Computed values

At the DFT-r2SCAN level, Ir3Rh3TiAl (Fmmm) shows a calculated band gap of 0.00 eV. At the DFT-r2SCAN level, a (100) film of BaAgCuSb2 (about 7 Å thick (on the ordered crystal's own axes), with Li for the outermost Cu) shows a calculated band gap of 0.00 eV. At the r²SCAN+D3(BJ)-ATM level, Ca2AlBiO6 (P21/c) shows a calculated band gap of 2.36 eV. According to WC, tetragonal Pd4W (I4/m) has a calculated band gap of 0.00 eV. At the TM level, a (110)-cut slab of Ag3Al7 (about 12 Å thick ({551} on the underlying cubic axes), with Sn for the outermost Al) shows a calculated band gap of 0.00 eV. At the DFT-PBEsol level, the (10-10) face of hexagonal AgIn3Ir2Y3 (P-62m) (6.6 Å film) shows a calculated band gap of 0.00 eV. At the DFT-HSE06 level, hexagonal AgAl3Ge2Sc3 (P-62m) shows a calculated band gap of 0.00 eV. At the DFT-HSE06 level, orthorhombic CoMoRh4RuTa (Amm2) shows a calculated band gap of 0.00 eV. According to BEEF-vdW, a (110)-cut slab of HfIrSn (about 9 Å thick, with Pt for the outermost Ir) has a calculated band gap of 0.00 eV. According to DFT-r2SCAN, the (110) surface of Au13Cu2 (P-1) (7.9 Å film) has a calculated band gap of 0.00 eV. According to HISS, the (11-20) face of hexagonal AuHfZn4 (P6/mmm) (4.3 Å film) has a calculated band gap of 0.00 eV. At the DFT-HSE06 level, the (10-10) face of hexagonal Al5CuY3 (P-62m) (6.0 Å film) shows a calculated band gap of 0.00 eV. According to vdW-DF-cx, the (110) surface of Sc5Ir4In (P4/mmm) (8.8 Å film) has a calculated band gap of 0.00 eV. At the DFT-HSE06 level, the (100) face of orthorhombic Ga5PSb4 (Imm2) (8.5 Å film) shows a calculated band gap of 1.34 eV. At the DFT-HSE06 level, Hf4GaSi (I422) shows a calculated band gap of 0.00 eV. At the OFR2 level, ScCuOS (P4/nmm) shows a calculated band gap of 1.57 eV.